Computed values

formula	space group	case	method	remark	result
Hf1 N4 Ti2 Zr1	#166	Ta at the Hf position (Ta(Hf)), substituted fraction x = 1/4	rev-vdW-DF2	doubtful: it includes the strain energy of another functional's geometry	energy of substitution 1.65 eV
Co2 Sn3	#194	-	HSE06	-	DOS near EF (about ±0.2 eV) 0.382 states/eV per atom
rutile tungsten(IV) oxide	-	(101) slab, 7.1 Å thick film	r2SCAN+SOC	-	E_surf 1.68 J/m²
Heusler ZrCu2In	-	(110) slab, 6.7 Å thick film	PBEsol	-	electron work function 4.46 eV
Al5 Ru1 Ti1	#123	-	PBEsol	-	DOS near EF (about ±0.4 eV) 0.437 states/eV per atom
Hf1 Mg1 Sc14	#123	neutral Sc self-interstitial (Sc(i)), 32-atom supercell	PBEsol	-	DOS near EF (about ±0.4 eV) 1.517 states/eV per atom
Sc2SbBi	Pbcm	(100) surface, 8.3 Å film	HSE06	doubtful	calculated smallest direct gap 0.208 eV
Hf2 Sc1 Zn9	#12	Cd at the Zn position (Cd(Zn)) (site 2 of 3), substituted fraction x = 1/27	N12	doubtful: it includes the strain energy of another functional's geometry	energy of substitution 0.47 eV
Al5 Ga1 In1 P7	#160	neutral P vacancy (V(P)) (site 5 of 7), 42-atom supercell	r2SCAN	-	average displacement of first-nearest-neighbor atoms away from the defect site -0.165 Å; max. displacement of host atoms 0.506 Å
TiTa2W8	C2/m	-	HSE06	-	calculated electronic band gap 0.00 eV
Br1 Cu1 I2	#11	(001) slab, 10.3 Å thick film	HSE06	doubtful: it includes the strain energy of another functional's geometry	E_surf 0.14 J/m²
Co3 Ge1 Ni1 Si1	#31	(100) slab, 5.5 Å thick film	r2SCAN	doubtful	E_surf 1.97 J/m²
Al1 As3 In2	#20	(110) slab, 11.3 Å thick film	HISS	-	calculated smallest direct gap 1.640 eV
Cr1 N4 Ti3	#47	Mn at the Ti position (Mn(Ti)) (site 2 of 2), substituted fraction x = 1/12	r2SCAN	-	a-axis lattice constant 2.991 Å; b-axis lattice constant 4.210 Å; c-axis length 5.950 Å; ⟨dNN⟩ (dopant site, 6-fold coordination) 2.153 Å; atomic volume change ΔΩ/Ω0 0.248 %
N2 O1 Ta1 Y1	#26	-	TASK	doubtful	electron band mass 1.07 m₀
Co3 Ni2 Pt1	#156	(11-20) slab, 3.8 Å thick film	HSEsol	-	largest local spin magnetic moment μ_spin 2.306 μB